DFT results

triclinic Ta3Ti2VC6 (tantalum titanium vanadium carbide) [P-1, no. 2] by hybrid DFT (HSE06) => DOS within ~0.4 eV of EF 0.281 states/eV per atom
B2 WMo [Pm-3m] by LDA (VWN) => DOS within ~0.4 eV of EF 0.559 states/eV per atom
A15 Mo3Al [Pm-3n, no. 223], substitutional In on the Al site (InAl), 12.5% In substitution by DFT (PBEsol) => DOS within ~0.4 eV of EF 0.447 states/eV per atom
V3W2Al [P4/mmm], Tl substituting for Al, 1 in 4 by hybrid DFT (HSE06) (remark: doubtful: the average over energy may be far from the value at the Fermi level itself, and can even change the other way) => DOS within ~0.4 eV of EF 0.512 states/eV per atom
PdNi4In [F-43m], Ga substituting for In, 1 in 4 by HISS => DOS within ~0.4 eV of EF 0.523 states/eV per atom
tetragonal Rh-Co-Pt compound RhCo5Pt2 [I4/mmm, no. 139], neutral Rh vacancy (VRh), supercell of 32 atoms by DFT (PBEsol) => DOS within ~0.4 eV of EF 1.274 states/eV per atom, DOS spin polarization near EF -48.28 %, total magnetization of the cell 40.36 Bohr magnetons, maximum local spin moment 1.856 Bohr magnetons
monoclinic Hf3Zr4TiN8 (hafnium zirconium titanium nitride) [Cm, no. 8], neutral Zr vacancy (VZr) (site 3 of 4), supercell of 48 atoms by HISS => DOS within ~0.4 eV of EF 0.252 states/eV per atom
Hf2MoPt [P4/mmm], neutral Pt vacancy, 32-atom cell by vdW-DF2 => DOS within ~0.4 eV of EF 0.695 states/eV per atom
orthorhombic ScPtGe (scandium platinum germanide) [Pnma, no. 62], neutral interstitial Sc (Sc(i)), supercell of 24 atoms by hybrid DFT (HSE06) (remark: doubtful: the cell, or its vacuum, may be too small for this result) => DOS within ~0.4 eV of EF 0.276 states/eV per atom
tetragonal Pt-Ga-Sn compound Pt4GaSn [P4/mmm, no. 123] by vdW-DF-cx => DOS within ~0.4 eV of EF 0.343 states/eV per atom
hexagonal HfIr6Si4 (hafnium iridium silicide) [P-6m2, no. 187], neutral Si vacancy (VSi) (6-fold site), supercell of 33 atoms by DFT-LDA => DOS within ~0.4 eV of EF 0.395 states/eV per atom
orthorhombic Ta4SiC2 [Cmcm, no. 63] by r2SCAN+SOC => DOS within ~0.4 eV of EF 0.342 states/eV per atom
tetragonal Ta-W-Mo compound TaW3Mo2 [P4/mmm, no. 123] by r2SCAN+SOC => DOS within ~0.4 eV of EF 0.408 states/eV per atom
Zr2Ni2Ag [P4/mbm] by DFT (PBEsol) => DOS within ~0.4 eV of EF 0.755 states/eV per atom
monoclinic Y6CuSe3S2 [C2/m, no. 12] by DFT (PBEsol) => DOS within ~0.4 eV of EF 0.419 states/eV per atom
orthorhombic Zr4InN2 (zirconium indium nitride) [Cmcm, no. 63], neutral Zr vacancy (VZr) (3-fold site), supercell of 28 atoms by DFT (r2SCAN) => DOS within ~0.4 eV of EF 0.384 states/eV per atom
Fe2Pt5Ni7 [P4/mmm] by DFT (PBEsol) => DOS within ~0.4 eV of EF 1.316 states/eV per atom, DOS spin polarization near EF -38.45 %, maximum local spin moment 2.776 Bohr magnetons
VWPt6 [P-6m2], neutral H interstitial, 24-atom cell by r2SCAN+SOC => DOS within ~0.4 eV of EF 0.697 states/eV per atom
monoclinic HfTa2SnSe8 (hafnium tantalum tin selenide) [P2/m, no. 10], neutral antisite Ta on the Se sublattice (TaSe) (next to 1 Sn and 2 Ta), supercell of 36 atoms by optB88-vdW => DOS within ~0.4 eV of EF 0.306 states/eV per atom
trigonal Ca2Pt6Si3 (calcium platinum silicide) [P31m, no. 157], neutral antisite Si on the Pt sublattice (SiPt) (10-fold site), supercell of 33 atoms by DFT (r2SCAN) => DOS within ~0.4 eV of EF 0.399 states/eV per atom
monoclinic Zr6C3N2 [C2/m, no. 12], neutral C vacancy (VC) (site 1 of 2), supercell of 33 atoms by r2SCAN+SOC => DOS within ~0.4 eV of EF 0.359 states/eV per atom
Zr5Sb3P [P63/mcm], neutral N interstitial, 36-atom cell by hybrid DFT (HSE06) => DOS within ~0.4 eV of EF 0.433 states/eV per atom
tetragonal Pt3Al [P4/mbm, no. 127], substitutional Pb on the Al site (PbAl), 1 of 8 replaced by MS1 (remark: doubtful) => DOS within ~0.4 eV of EF 0.491 states/eV per atom
CaMgCu [P4/nmm] by optB88-vdW => DOS within ~0.4 eV of EF 0.585 states/eV per atom
W3GeSi5 [Fmm2], Bi substituting for Si (next to 1 Ge, 4 Si and 5 W), 1 in 15 by r2SCAN+D3(BJ) => DOS within ~0.4 eV of EF 0.158 states/eV per atom
monoclinic Sc4BiTe2Se [P2/m, no. 10], substitutional Cl on the Se site (ClSe), 1 of 4 replaced by DFT (PBEsol) => DOS within ~0.4 eV of EF 0.600 states/eV per atom
rhombohedral Ba-Rh-Cu compound BaRhCu2 [R3m, no. 160] by DFT (PBEsol) (remark: doubtful: the average over energy may be far from the value at the Fermi level itself, and can even change the other way) => DOS within ~0.4 eV of EF 0.576 states/eV per atom
monoclinic Lu2Sc2HfN4 (lutetium scandium hafnium nitride) [Cm, no. 8] by DFT (r2SCAN) => DOS within ~0.4 eV of EF 0.331 states/eV per atom, energy relative to the composition-weighted average of Sc4HfN4 and Lu4HfN4 in their I4/m forms 16.46 meV atom⁻¹
tetragonal Ti-V-Ru compound TiVRu [I4mm, no. 107] by DFT (r2SCAN) => DOS within ~0.4 eV of EF 0.497 states/eV per atom
PtNi7Ge5Si3 [Pm], Mn substituting for Ni (site 2 of 7), 1 in 14 by vdW-DF2 => DOS within ~0.4 eV of EF 0.354 states/eV per atom, DOS spin polarization near EF -10.36 %, total magnetization of the cell 1.641 Bohr magnetons, maximum local spin moment 1.906 Bohr magnetons
W4C3 [I4/mmm] by DFT (PBEsol) => DOS within ~0.4 eV of EF 0.396 states/eV per atom
Mg2InBi [P4/mmm], Pb substituting for Bi, 1 in 8 by DFT (r2SCAN) => DOS within ~0.4 eV of EF 0.353 states/eV per atom